Crystal, Space group, Case, Theory, Result
LiInSn₂As₄, I4̄, at 3 GPa, DFT (PBE), unit cell dimension a 5.970 Å; c lattice constant 11.83 Å; ρ_calc 5.191 g/cc; average distance from each atom to its closest neighbor 2.506 Å; average of the 4 shortest interatomic distances from the In site 2.645 Å
ScZnInO₄, R3m, -, DFT (r2SCAN), unit cell dimension a 3.412 Å; c lattice constant 26.45 Å; ρ_calc 5.403 g/cc; average distance from each atom to its closest neighbor 2.034 Å; distance from scandium to the closest atom in its first coordination shell 1.970 Å; largest Sc–ligand distance in the first coordination shell 2.139 Å